DFT results

crystal & symmetry & case & functional & remark & result \\
\hline
ferroelectric orthorhombic HfO$_2$ & - & substitutional Sc on the Hf site paired with substitutional F on the O site (Sc$_{\mathrm{Hf}}$–F$_{\mathrm{O}}$), charge +1, spin 1/2, on the O site with 3 Hf at a mean 2.10 Å, about C1 symmetry, nucleus: O with 2 Hf at 2.14 to 2.24 Å and 1 Sc at 2.27 Å, with the most spin & r2SCAN on HSE06 geometries & a lower, rearranged state exists; the electron may be partly the host's own; in a test radical the isotropic part was over 25% off the all-electron value & Fermi contact hyperfine coupling a$_{iso}$ of ¹⁷O -86.0 MHz; axial component of the ¹⁷O hyperfine tensor, (A∥ − A$_{iso}$)/2 -106 MHz \\
monoclinic ZrO$_2$ & - & substitutional Sr on the Zr site paired with substitutional Ge on the Zr site (Sr$_{\mathrm{Zr}}$–Ge$_{\mathrm{Zr}}$), charge -1, spin 1/2, about C1 symmetry, nucleus: O with 1 O at 2.12 Å and 3 Zr at 2.13 to 2.16 Å, with the most spin & r2SCAN on HSE06 geometries & this charge is never the stable one; in a test radical the isotropic part was over 25% off the all-electron value & Fermi contact hyperfine coupling a$_{iso}$ of ¹⁷O -94.8 MHz; axial component of the ¹⁷O hyperfine tensor, (A∥ − A$_{iso}$)/2 -79.7 MHz \\
ZrHfO$_4$ & Pc, No. 7 & H interstitial paired with substitutional Ga on the Hf site (H$_{\mathrm{i}}$–Ga$_{\mathrm{Hf}}$), polar orthorhombic phase, Hf and Zr in alternate (001) planes, charge -1, spin 1/2, about C1 symmetry, nucleus: O with 1 Ga at 1.99 Å, 2 Zr at 2.17 to 2.21 Å and 1 Hf at 2.23 Å, 1.99 Å from the atom with the most spin & PBEsol on HSE06 geometries & this charge is never the stable one & Fermi contact hyperfine coupling a$_{iso}$ of ¹⁷O -67.7 MHz; axial component of the ¹⁷O hyperfine tensor, (A∥ − A$_{iso}$)/2 -8.53 MHz; net spin within the atom's Voronoi cell 0.064 electrons \\
corundum (Al$_2$O$_3$) & - & substitutional Zn on the Al site paired with substitutional Zn on the Al site (Zn$_{\mathrm{Al}}$–Zn$_{\mathrm{Al}}$), charge -1, spin 1/2, about C1 symmetry, nucleus: O with 2 Al at 1.86 to 1.96 Å and 2 Zn at 1.96 to 2.08 Å, with the most spin & DD-PBE0 on HSE06 geometries & HSE06, which gave the structure, may spread the hole too far & Fermi contact hyperfine coupling a$_{iso}$ of ¹⁷O -39.3 MHz; axial component of the ¹⁷O hyperfine tensor, (A∥ − A$_{iso}$)/2 -89.7 MHz; C$_Q$(¹⁷O) -11.6 MHz; net spin within the atom's Voronoi cell 0.547 electrons \\
β-Ga$_2$O$_3$ & - & substitutional Zn on the Ga site paired with substitutional Sn on the Ga site (Zn$_{\mathrm{Ga}}$–Sn$_{\mathrm{Ga}}$), charge +1, spin 1/2, on the Ga site with 4 O at a mean 1.84 Å and the Ga site with 6 O at a mean 2.00 Å, about Cs symmetry, nucleus: O with 3 Ga at 1.84 to 1.92 Å, 2.78 Å from the atom with the most spin, mean of 2 alike & PBEsol on HSE06 geometries & - & Fermi contact hyperfine coupling a$_{iso}$ of ¹⁷O 0.01 MHz; axial component of the ¹⁷O hyperfine tensor, (A∥ − A$_{iso}$)/2 -4.39 MHz; C$_Q$(¹⁷O) 6.52 MHz; net spin within the atom's Voronoi cell 0.027 electrons \\
α-quartz GeO$_2$ & - & substitutional F on the O site paired with substitutional F on the O site (F$_{\mathrm{O}}$–F$_{\mathrm{O}}$), charge +1, spin 1/2, about C1 symmetry, nucleus: O with 3 Ge at 1.82 to 2.08 Å, 2.08 Å from the atom with the most spin & DFT-HSE06 & this charge is never the stable one & Fermi contact hyperfine coupling a$_{iso}$ of ¹⁷O -118 MHz; axial component of the ¹⁷O hyperfine tensor, (A∥ − A$_{iso}$)/2 -13.1 MHz; C$_Q$(¹⁷O) 7.50 MHz; η 0.46; net spin within the atom's Voronoi cell 0.090 electrons; local s-channel spin population (PAW-sphere projection) 0.013 electrons \\
tetragonal SrTiO3 & I4/mcm & Co on Ti's site, charge +1, spin 1, about C1 symmetry, nucleus: O with 1 Co at 1.86 Å, 1 Ti at 2.11 Å and 3 Sr at 2.65 to 2.75 Å, 1.86 Å from the atom with the most spin & DD-PBE0 on HSE06 geometries & a lower, rearranged state exists; some of the distortion may be the host's own & Fermi contact hyperfine coupling a$_{iso}$ of ¹⁷O -2.71 MHz; axial component of the ¹⁷O hyperfine tensor, (A∥ − A$_{iso}$)/2 7.69 MHz; C$_Q$(¹⁷O) -9.87 MHz; net spin within the atom's Voronoi cell -0.075 electrons \\
rock-salt MgO & - & O vacancy paired with substitutional Na on the Mg site (V$_{\mathrm{O}}$–Na$_{\mathrm{Mg}}$), charge 0, spin 1/2, about C4v symmetry, nucleus: O with 6 Mg at 2.09 to 2.11 Å, 4.66 Å from the atom with the most spin, mean of 4 alike & r2SCAN on HSE06 geometries & in a test radical the isotropic part was over 25% off the all-electron value & Fermi contact hyperfine coupling a$_{iso}$ of ¹⁷O -1.40 MHz; axial component of the ¹⁷O hyperfine tensor, (A∥ − A$_{iso}$)/2 -0.17 MHz \\